Relaxed structures from a DFT study of B on Al's site next to Li on Al's site in AlN (P63mc)

They can include metastable forms, forms that only their symmetry keeps from distorting, and reference structures, such as a clean host or a free molecule. Many lattices were held, and may come from another functional. Learned potentials proposed many of the starting structures, and made any amorphous part.

A supercell with the defect (78 Al, 1 B, 1 Li and 80 N atoms, net moment 2 μB), relaxed in HSE06:
160
Lattice="-12.4285 0 0 6.2142 -5.3817 9.9579 -1.5536 13.4542 0" pbc="T T T"
Al -12.419 1.742 0.004
Al -9.327 1.728 0.002
Al -3.111 1.795 0.002
Al -10.879 4.475 0.001
Al -4.652 4.49 0.001
Al -1.546 4.468 0
Al -12.433 7.161 0
Al -6.21 7.16 -0.001
Al -10.915 9.852 0.021
Al -1.52 9.901 0.005
B -12.498 12.585 0.036
Al -3.068 12.583 0.007
N -10.892 -0.89 1.687
N -4.641 -0.895 1.903
N -1.549 -0.889 1.899
N -9.332 1.799 1.903
N -6.201 1.807 1.907
N -3.105 1.798 1.904
N -0.006 1.793 1.899
N -10.88 4.487 1.903
N -7.772 4.479 1.896
N -4.653 4.489 1.903
N -1.552 4.484 1.901
N -9.326 7.178 1.895
N -6.21 7.164 1.902
N -3.1 7.179 1.897
N -0.002 7.171 1.9
N -7.761 9.848 1.901
N -10.88 9.861 1.898
N -4.654 9.864 1.897
N -1.549 9.868 1.898
N -7.767 -0.897 2.1
Al -10.88 0.883 2.433
Al -10.949 11.651 2.432
Al -1.546 11.672 2.437
Al -4.656 0.898 2.49
Al -1.557 0.902 2.494
Al -7.764 0.959 2.48
Al -9.328 3.592 2.486
Al -6.209 3.6 2.489
Al -3.106 3.589 2.495
Al 0 3.586 2.489
Al -10.876 6.279 2.492
Al -7.773 6.274 2.478
Al -4.65 6.281 2.49
Al -1.555 6.277 2.496
Al -9.315 8.968 2.492
Al -6.205 8.961 2.48
Al -3.104 8.97 2.493
Al -0.008 8.959 2.493
Al -7.712 11.627 2.478
Al -4.647 11.657 2.488
N -9.339 -1.784 4.343
N 1.552 0.881 4.35
N -6.21 -1.801 4.387
N -3.101 -1.801 4.392
N 0.015 -1.785 4.35
N -7.766 0.904 4.385
N -4.658 0.897 4.393
N -1.557 0.896 4.393
N -9.322 3.59 4.392
N -6.214 3.597 4.398
N -3.11 3.591 4.397
N 0.001 3.586 4.389
N -7.775 6.278 4.376
N -4.654 6.283 4.393
N -1.557 6.281 4.399
N 1.554 6.281 4.394
N -9.321 8.971 4.394
N -6.213 8.972 4.376
N -3.106 8.968 4.397
N 0 8.969 4.385
Al -6.221 7.179 4.947
Al -7.769 -0.898 4.955
Al -4.653 -0.897 4.978
Al -1.548 -0.902 4.972
Al 1.547 -0.892 4.979
Al -9.331 1.792 4.964
Al -6.209 1.798 4.976
Al -3.107 1.796 4.985
Al 0.003 1.788 4.967
Al -7.771 4.493 4.985
Al -4.66 4.493 4.986
Al -1.552 4.484 4.986
Al 1.551 4.486 4.982
Al -9.319 7.173 4.986
Al -3.106 7.177 5.007
Al -0.001 7.175 4.988
Al -7.76 9.857 4.986
Al -4.665 9.858 4.992
Al -1.552 9.872 4.972
Al 1.551 9.868 4.966
N -6.23 7.182 6.826
N -6.203 -3.601 6.895
N -3.129 -3.607 6.895
N 0.001 -3.585 6.867
N 3.108 -3.583 6.866
N -7.767 -0.905 6.862
N -4.662 -0.9 6.877
N -1.556 -0.908 6.877
N 1.556 -0.897 6.872
N -6.215 1.795 6.876
N -3.11 1.799 6.887
N 0.003 1.785 6.87
N 3.107 1.796 6.87
N -7.765 4.505 6.897
N -4.668 4.504 6.9
N -1.553 4.478 6.878
N 1.553 4.484 6.882
N -9.309 7.172 6.893
N -3.121 7.167 6.927
N 0.005 7.178 6.881
Al -4.711 6.312 7.444
Al -6.211 -1.804 7.466
Al -3.114 -1.811 7.476
Al 0 -1.798 7.477
Al 3.108 -1.795 7.468
Al -7.768 0.891 7.458
Al -4.662 0.893 7.467
Al -1.554 0.891 7.465
Al 1.556 0.898 7.469
Al -6.219 3.587 7.468
Al -3.108 3.6 7.472
Al 0 3.583 7.472
Al 3.11 3.595 7.467
Al -7.738 6.306 7.49
Al -1.544 6.27 7.514
Al 1.559 6.28 7.476
Al -6.218 8.924 7.504
Al -3.107 8.979 7.514
Al -0.003 8.971 7.47
Al 3.104 8.972 7.468
N -4.68 -4.7 9.443
N 1.561 -4.482 9.37
N 4.656 -4.479 9.365
N -1.555 -4.384 9.365
N -6.204 -1.83 9.369
N -3.14 -1.823 9.374
N 0.013 -1.776 9.372
N 3.112 -1.794 9.366
N -4.665 0.892 9.368
N -1.563 0.891 9.368
N 1.569 0.902 9.367
N 4.664 0.884 9.361
N -6.222 3.573 9.367
N -3.131 3.62 9.374
N 0.016 3.561 9.372
N 3.137 3.614 9.368
N -1.452 6.214 9.366
N -5.106 6.295 9.38
N 1.614 6.282 9.374
N -7.61 6.381 9.431
Li -3.013 7.226 9.787
Al 0.01 7.166 9.95
Al -0.01 -3.589 9.953
Al -1.568 -0.921 9.95
Al -3.114 1.801 9.952
Al 3.121 1.805 9.954
Al -1.537 4.489 9.953
Al 1.562 4.486 9.953
